First-principles data

compound, space group, case, theory, result
χ-WCo₃, -, (0001)-plane biaxial strain: -1.2%, GGA-PBEsol, DOS within ~0.2 eV of E_F 0.786 states/eV per atom; spin polarization around the Fermi energy -0.58 %; maximum local spin moment 0.295 μB; avg. in-plane stress (+ = tension) -8.245 GPa
hexagonal vanadium ditelluride, P6₃mc, (0001)-plane biaxial strain: +2.25%, r2SCAN+rVV10, DOS within ~0.2 eV of E_F 0.754 states/eV per atom; spin polarization around the Fermi energy 73.56 %; maximum local spin moment 1.637 μB